We ran PBEsol on TiVZn₄(110) [P4/mmm, No. 123] (9.6 Å thick film) (remark: doubtful) and found that its surface energy is 1.71 J/m^2.
We ran LDA (VWN) on V₂MnPd₆(001) [C2/m, No. 12] (7.7 Å thick film) (remark: doubtful) and found that its electronic DOS in a window of about ±0.2 eV centered on the Fermi energy is 1.141 states/eV per atom, its spin polarisation of the electronic states near the Fermi level is -14.17 % and its maximum atom-resolved spin moment is 3.712 μB.
We ran PBEsol on Ir₄CuAl₅(110) [P4/mmm, No. 123] (8.4 Å thick film) and found that its work function Φ is 5.03 eV.
When Sn2ZnO3 [Pmmn] is calculated with optB86b-vdW, the effective mass of electrons is 0.41 m₀.